Computed values

Calculations on CdYSn₂ (P4/mmm) with r2SCAN-L yield an electronic density of states near the Fermi level (within about 0.2 eV) of 0.437 states/eV per atom and an average Fermi velocity of 7.473 10⁵ m/s.
Calculations on CsK₂Tl₃I₆ (Cm) with DFT (r2SCAN) yield an average high-frequency dielectric constant of 3.624 and a directionally averaged long-wavelength refractive index of 1.904.
With DFT-PBEsol, we obtain for GaSc₄N₅ (I4̄) an atomic volume of 13.6 Å³/atom.
With PET-OMat-S (machine-learned potential), we obtain for beta-diniobium carbide an atomic volume of 14.3 Å³/atom.
With hybrid DFT (HSE06), we obtain for Ge₂P₂Te₅ (P3̄m1) a theoretical bandgap of 0.40 eV.
Calculations on SrCaSn₂S₄ (P2/m) with DFT (r2SCAN) yield a harmonic mean of the directional hole effective masses of 0.337 m₀ and a highest Γ-point phonon frequency of the simulation cell of 252.5 cm-1.
Calculations on CsLi₂ScBr₆ (R3̄) with DFT-PBEsol yield a C33 of 22.22 GPa, a C44 of 4.34 GPa, a Poisson's ratio (Hill) of 0.280, a longitudinal sound velocity vl (polycrystalline) of 2.613 km s⁻¹, an aggregate shear-wave velocity VS of 1.444 km s⁻¹ and a Debye temperature from elastic constants of 149.2 K.
With DFT (r2SCAN), we obtain for AlInGaBAs₄ (Pm) an average electron effective mass of 0.21 m₀.
Calculations on MgZn₄Al₂ (C2/m) with hybrid DFT (HSE06) (remark: doubtful: it includes the strain energy of another functional's geometry) yield a formation energy from the elements of 0.03 eV per atom.
Calculations on CaSn₂ (P3̄m1) with PET-MAD-S 1.6 (machine-learned potential) (remark: without LO-TO splitting) yield a highest phonon wavenumber at q = 0 (without LO–TO splitting) of 172 cm-1.
With r2SCANh, we obtain for ScInS₂ (P6₃/mmc) ((0001) in-plane biaxial strain of -4.5%) (remark: doubtful) a theoretical Eg (direct) of 2.231 eV.
Calculations on Cd₄SSe₂Te (Cm) with SevenNet-0 (machine-learned potential) yield a Debye temperature from elastic constants of 162.7 K.
Calculations on MgMoNi2C (P4/mmm) with PET-OMat-S (machine-learned potential) yield an incompressibility of 179 GPa.
With hybrid DFT (HSE06), we obtain for LuCoZn (Imma) an electronic density of states near the Fermi level (within about 0.2 eV) of 0.368 states/eV per atom, a G_VRH of 31.39 GPa, a polycrystalline Young's modulus (Hill) of 85.70 GPa, a Poisson's ratio (Hill) of 0.365, a longitudinal sound velocity vl (polycrystalline) of 3.779 km s⁻¹ and an aggregate shear-wave velocity VS of 1.741 km s⁻¹.
With DFT-PBEsol, we obtain for Cs₂SnCl₂I₂ (I4/mmm) an atomic volume of 41.2 Å³/atom.
With hybrid DFT (HSE06), we obtain for CdMgPtSb (F4̄3m) an atomic volume of 19.8 Å³/atom.
With DFT-PBEsol, we obtain for Ti₂TaAl₃ (Cmmm) an atomic volume of 15.9 Å³/atom.
Calculations on RbLiGeF₆ (P312) (shear strain of +2.4% between the [0001] and [11̄00] directions) with HSE06+BSE yield a binding energy of the lowest Q = 0 exciton of 3.099 eV, a spectral position of the lowest-energy bright exciton of 6.540 eV and an index of refraction n at a wavelength of 589 nm accounting for electron-hole attraction of 1.439.
With DFT-PBEsol, we obtain for Ru₃Ge₂ (P3̄m1) a crystallographic density Dx of 10.05 g/cc, a mean nearest-neighbor separation of 2.469 angstrom, a lattice parameter a of 4.085 angstrom, a unit-cell edge length c of 5.130 angstrom and an average first-shell bond length around the Ru site of 2.729 angstrom.
Calculations on Ag2Al2SSe3 (C2) with DFT (r2SCAN) yield an atomic volume of 23.7 Å³/atom.
Calculations on SrHOBr (P63mc) with DFT-PBEsol yield an atomic volume of 19.5 Å³/atom.
With hybrid DFT (HSE06), we obtain for Mg₂Zn₂SeTe₃ (P4̄m2) (shear strain of +2.25% between the [100] and [001] directions) a theoretical bandgap of 2.49 eV.
With DFT-PBEsol, we obtain for Ir₂Co₅NiGe₄ (Fmm2) a net spin moment of 0.45 μB/atom.
With DFT (r2SCAN), we obtain for WV₃N₄ (P3m1) (remark: doubtful) an ab-plane electron-phonon resistivity at 300 K of 104.1 micro-ohm cm and a mean free path of electrons at 300 K of 1.553 nm.
Calculations on Lu₂C₃N₆ (R3̄c) (uniaxial strain ∥ [11̄00]: +1.6%) with DFT-PBEsol yield a static dielectric constant of 8.8.
Calculations on Ta₄Cr₃RuN₄ (I4mm) with PET-OMat-S (machine-learned potential) yield a formation energy from the elements of -0.73 eV per atom.
Calculations on Zr₂Si₂TeSe (P4mm) with DFT-PBEsol yield an incompressibility of 86 GPa.
With DFT-PBEsol, we obtain for YScHf (I4mm) (remark: without LO-TO splitting) a highest phonon wavenumber at q = 0 (without LO–TO splitting) of 185 cm-1.
With MACE-MPA-0 (machine-learned potential), we obtain for LaZn₂Ge₂ (P3̄m1) (remark: doubtful: the cell is unstable against strain in DFT) a C11 of 108.2 GPa, a C12 of 33.82 GPa, a C13 of 34.98 GPa, a C33 of 114.0 GPa and a C44 of -4.85 GPa.
Calculations on Al₅Sb₃As₂ (Cm) with DFT (LDA) yield a harmonic mean of the directional hole effective masses of 0.211 m₀.
With rigid-ion Morse (force field), we obtain for zinc zirconate (R3c) an incompressibility of 180 GPa.
Calculations on Al4N3P (P-43m) (+2.25% biaxial strain in the (001) plane, other dimensions held) with DFT (LDA) yield a theoretical bandgap of 0.00 eV.